compound  space group  method  result
NaCa2ScCl8  P2/m  r2SCAN+rVV10  hole mass 10° off [10−1] 5.0 mₑ; hole mass 7° off [101] 9.2 mₑ; hole eff. mass (b direction) 23 mₑ
PdCoTa  Cmcm  r2SCAN meta-GGA  average spin moment ms per Co site including the moments it induces 0.92 μB